{"compound": "GeSi5C2", "space_group": "Pmm2", "system": "+2.4% uniaxial strain along [100]", "method": "r2SCAN meta-GGA", "volume [Å³ per atom]": 15}
{"compound": "SrTiSi2O7", "space_group": "Cmcm", "system": "+1.5% uniaxial strain along [001]", "method": "HSE06 hybrid DFT", "volume [Å³ per atom]": 13}
{"compound": "KO8", "space_group": "I4mm", "method": "AM05", "calculated band gap [eV]": 0.0}
{"compound": "Cu2CdGeSe2S2", "space_group": "P1", "method": "PET-OMat-S (machine-learned potential)", "volume [Å³ per atom]": 22}